gas-phase ReCl$_5$ + Al(CH$_3$)$_3$ ligand-exchange product complex before dissociation into Re(CH$_3$)Cl$_4$ and Al(CH$_3$)$_2$Cl, triplet multiplicity by ωB97M-V//ωB97X-D3(BJ) (remark: not checked against measurements; strong spin-orbit coupling is left out) => enthalpy at 298 K relative to the separated reactants -197.9 kJ/mol